Computed values

KPd5Ge3 [Cmcm] by r²SCAN -> formation energy per atom -0.5 eV atom⁻¹